DFT results

ωB97M-V//ωB97X-D3(BJ) run on Se(OH)2⁻ + O dissociation channel of electron attachment to an isolated SeO(OH)2 molecule (remark: not checked against measurements) finished: 0 K thermochemical threshold energy = 3.39 eV
r2SCAN + Boltzmann transport with a constant mean free path run on Cu3P in P63cm, r2SCAN structure (remark: this method missed its lab check) finished: apparent Hall density at T = 295 K based on the magnitude of the average RH = 0.104 ×10²² cm⁻³, μ_Hall/ℓ (T = 295 K, MFP ℓ in nm) = 8.92 cm²/(V s)
HSE06 run on HfZrO4 in Pc, #7, C_{O}–V_{O}, polar orthorhombic phase, Hf and Zr in alternate (001) planes, charge -1, spin 1/2, on the O site with 1 Hf and 2 Zr at a mean 2.11 Å and the O site with 2 Hf and 2 Zr at a mean 2.19 Å, about C1 symmetry, nucleus: C with 2 Zr at 2.08 to 2.18 Å and 2 Hf at 2.12 to 2.15 Å, part of the defect, 4.43 Å from the atom with the most spin (remark: this charge is never the stable one) finished: smallest-magnitude principal value of the ¹³C hyperfine tensor = 2.58 MHz, principal ¹³C hyperfine coupling constant of intermediate magnitude = 3.02 MHz, ¹³C hyperfine principal value Azz (largest in magnitude) = 17.0 MHz, core contribution to A_iso(¹³C) = -4.33 MHz
r2SCAN+rVV10 run on amorphous SiO2 with 4.1 OH per nm², C atom (in C4H10OSi; bonded to 2 H and 2 C) of the adsorbed product of the step O-H* + O-Si(nPr)(OMe)2* → (O)2Si(nPr)(OMe)* + MeOH (earlier: Si(nPr)(OMe)3 binds at O-H and loses OMe as MeOH), coverage 0.69 per nm² (remark: one small patch, and a learned potential made the glass; the surface is metastable, as it has a lower form; the product may have lower forms) finished: interatomic distance between bonded C and H atoms = 1.09 angstrom, shortest C–C bond length = 1.52 angstrom, d_max(C–C) = 1.53 angstrom, vertical distance above the highest heavy atom of the adsorbate-free surface = 3.0 angstrom
ωB97M-V//ωB97X-D3(BJ) run on gas-phase dissociative electron attachment e⁻ + GeMe2Br → GeMeBr⁻ + CH3 (remark: not checked against measurements) finished: 0 K thermochemical threshold energy = 0.59 eV
r2SCAN+rVV10 run on Pt(001)/P4mm-PbTiO3(001)/Pt(001) junction in short circuit, 17 cation planes thick, ending in PbO, fcc Pt strained to fit the film, single domain, with Ba in place of all the outermost cations at its top interface, polarized away from the top interface (remark: the same calculation in HSE06 missed its lab check; an interface reacted) finished: n-type SBH (polarization away from the interface) = 1.56 eV, electron Schottky barrier height with polarization pointing toward the interface = 0.94 eV, Schottky barrier for holes ΦBp (P away from the contact) = 0.47 eV, Schottky barrier for holes ΦBp (P toward the contact) = 1.09 eV
r2SCAN run on In-Zn-O in the amorphous phase (In:Zn at. ratio 1:2), O atom (bonded to 2 In and 2 Zn; 3.21 Å from the defect) (the lower in coupling of 2 such) at an O vacancy holding one H (charge -1; as H on metal; the missing O was bonded to 4 In; nearest metals In at 1.9 Å, In at 2.2 Å, In at 2.3 Å, In at 2.7 Å and Zn at 2.9 Å) (remark: such values missed their lab check; a learned potential made the glass; it may ionize in a larger cell; metals trap two of the electrons, and in HSE06 such forms are almost never as stable as charge +1; the sign means little, as η is near 1) finished: ¹⁷O quadrupole coupling constant (C_Q) = -1.58 MHz, EFG asymmetry parameter η = 0.90
LC-ωPBE-D3(BJ)/SMD//B3LYP-D4 run on cleavage of the Si–Cl bond in Si(SiH3)3–Cl (a cluster model of halogen-etched silicon) by HF in aqueous solution, 3 additional explicit H₂O, etchant at 1 mol L⁻¹, associative reaction path (remark: this method missed its lab check; rough, as its top isn't a saddle; a lower path may exist) finished: effective activation Gibbs energy at 25 °C (maximum rise above the lowest preceding minimum, reactants included) = 67.9 kJ mol⁻¹, log10 of the Eyring rate constant per bond (s⁻¹) at 25 °C and 1 M etchant = 0.9
HSE06 run on monoclinic (P21/c) ZrO2 with Al on 12.5% of the cation sites and W on 6.25% of the cation sites, stress-free, one quasi-random Zr26Al4W2O64 cell (remark: not checked against measurements) finished: shortest pseudocubic lattice parameter = 5.095 angstrom, intermediate pseudocubic lattice parameter = 5.103 angstrom, longest edge of the pseudocubic cell = 5.334 angstrom
r2SCAN run on amorphous 2:1:1 indium-gallium-zinc oxide, O atom (bonded to 2 Ga and 2 Zn; to 1 Ga and 3 Zn without the defect; 2.69 Å from the defect) at an O vacancy holding two H (charge 0; as two H on metals; the missing O was bonded to 2 Ga and 1 Zn; nearest metals Ga at 1.9 Å, Zn at 1.9 Å, Ga at 2.2 Å, Ga at 2.8 Å and In at 3.6 Å) (remark: not checked against measurements; a learned potential made the glass; includes a lasting rearrangement of the glass; with the core hole its sign may differ) finished: initial-state O 1s core-level binding energy shift relative to the O average in the defect-free film = 0.35 eV, initial-state O 1s core-level binding energy shift relative to the same atom in the defect-free structure = 0.26 eV
r2SCAN run on amorphous 1:3:6 indium-gallium-zinc oxide, O atom (bonded to 2 Ga and 2 Zn; 3.21 Å from the defect) at an O vacancy (charge +2; the missing O was bonded to 1 In and 2 Zn; nearest metals In at 2.3 Å, Zn at 2.6 Å, Zn at 2.9 Å, Zn at 2.9 Å and Zn at 3.1 Å) (remark: such values missed their lab check; a learned potential made the glass) finished: ¹⁷O quadrupole coupling constant (C_Q) = -1.56 MHz, EFG asymmetry parameter η = 0.76
harmonic transition-state theory on rev-vdW-DF2 run on surface reaction RuCl2(CO)3* + AlCl3* ⟶ RuCl(CO)3* + AlCl4* on the Al-terminated RuAl(100) slab (remark: this method missed its lab check on barriers; only an estimate, as no saddle converged) finished: log10 k_fwd (s⁻¹ per site, unit coverages) at 200 °C = 10.1, log10 k_fwd (s⁻¹ per site, unit coverages) at 300 °C = 10.4, log10 k_fwd (s⁻¹ per site, unit coverages) at 400 °C = 10.7, base-10 logarithm of the per-site reverse rate constant in s⁻¹ at 300 °C and unit coverages = 4.7